Formula; System; Functional; Wiberg bond index (WBI) between Ga and F; Ga–hydroxido Wiberg BO; Minimum gallium–water Wiberg bond index; Highest Wiberg bond index (WBI) between Ga and a coordinated water molecule
GaF(OH)(H2O)4⁺ (aq); singlet with an octahedral ligand arrangement; ωB97M-V/SMD//B3LYP-D4 with no outer waters; 0.52; 0.66; 0.33; 0.34